Computed values

Calculations on ZrTiV3Fe [R3m] with r²SCAN+rVV10 yield a cell volume per atom of 14.8 Å³ per atom.

With r²SCAN+rVV10, we obtain for In2TeSe [P3m1] a formation energy per atom of -0.53 eV/atom.

Calculations on Y₂Mn₂Ga₂B [C2/m] with PBEsol yield a cell volume per atom of 16.2 Å³ per atom.

Calculations on LuScCu₂O₂Se₂ [P4mm] (P = 20 GPa) with LC-ωPBE yield a computed minimum direct band gap of 7.915 eV.

Calculations on Cd₂TiO₄ [P4₃22] with HSE06 yield a computed band gap E_g of 3.39 eV.

With r²SCAN, we obtain for ZrRu₅Si₄ [P4/mmm] a crystallographic density D_x of 8.835 g cm⁻³, a nearest-neighbor distance averaged over all atoms of 2.526 Å, a unit-cell parameter a of 2.943 Å, a c of 15.38 Å and an average distance from the Zr site to its 14 nearest neighbors of 2.942 Å.

With r²SCAN, we obtain for CdNbPt₂ [P4/mmm] a crystallographic density D_x of 14.81 g cm⁻³, a nearest-neighbor distance averaged over all atoms of 2.818 Å, a unit-cell parameter a of 2.882 Å, a c of 8.039 Å and an average distance from the Cd site to its 12 nearest neighbors of 2.914 Å.

With PBEsol, we obtain for HfMoCo₂Si₄ [Pmmm] a cell volume per atom of 13.0 Å³ per atom.

Calculations on Ge₃Si₄C₃ [Cm] (P = 12 GPa) with PBEsol (remark: doubtful: the k-mesh, or the interpolation on it, may be too coarse) yield a density of states N(E) averaged over approximately E_F ± 0.2 eV of 0.123 states/eV per atom.

Calculations on XeC₂O₄F₂ [C2/m] (-3% (100) biaxial strain) with rVV10 yield a cell volume per atom of 16.3 Å³ per atom.

With PBEsol, we obtain for Fe₇Ir [I4/mmm] a density of states N(E) averaged over approximately E_F ± 0.2 eV of 0.898 states/eV per atom, an electron spin polarization in an energy window around E_F of 29.68 % and a highest spin magnetic moment among all atomic sites of 2.416 μB.

With LDA, we obtain for Bi₂Sb₄O₈BrCl [I4/mmm] a computed minimum direct band gap of 1.564 eV.